Calculated properties

Task: estimate the r²SCAN result for an O atom (bonded to 1 Ga and 3 Zn; 2.88 Å from the defect) at interstitial H (charge -1; as a hydroxyl; nearest metals Ga at 2.3 Å, Zn at 2.4 Å, Zn at 2.6 Å, Zn at 2.7 Å and Zn at 3.0 Å) in amorphous Ga-Zn oxide (Ga:Zn = 1:2) (remark: such values missed their lab check; a learned potential made the glass; metals trap two of the electrons, and in HSE06 such forms are almost never as stable as charge +1; includes a lasting rearrangement of the glass).
Answer: C_Q (e²qQ/h) of ¹⁷O -2.95 MHz and asymmetry parameter of the nuclear quadrupole interaction 0.04

Task: estimate the r²SCAN+rVV10//rev-vdW-DF2 result for solid Pt(C8H11O2)2 (C8H11O2 has SMILES CC(=O)C1=C([O-])CCCC1) (molecular crystal, space group Pbca, 4 formula units per primitive cell, hypothetical packing copied from the Pd analogue) (remark: the same calculation in rev-vdW-DF2 missed its lab check on differences between like compounds).
Answer: static-lattice sublimation energy 176.3 kJ/mol and latent heat of sublimation at 298 K, estimated by subtracting 2RT from the static energy 171.3 kJ/mol